DFT (r2SCAN) predicts that tetragonal Mg3Hg2Se5 [No. 119] has a hole effective mass (harmonic mean over directions) of 0.404 m_e.

N12 predicts that orthorhombic RbAlS2 [No. 40] (remark: doubtful) has a hole effective mass (harmonic mean over directions) of 2.756 m_e.